[r²SCAN] Li2BaSiSSe3 (No. 8): Debye temperature (elastic) = 265.9 K
[HSE06] Ca3SeC3 (P-6m2), (11-20) surface, 4.0 Å film: calculated band-gap energy = 1.52 eV
[GGA-PBEsol] IrIn3 (010) (No. 62), 8.3 Å film: average nearest-neighbor distance = 2.713 Å, film thickness measured between the outermost atomic centers = 7.065 Å, shortest interatomic contact = 2.678 Å
[HSE06] Na3LiWO5 (No. 2), point defect Na_Li[0], 40-atom cell: calculated widest band gap in the vicinity of the Fermi level = 5.144 eV, calculated energy gap between occupied and unoccupied states = 5.144 eV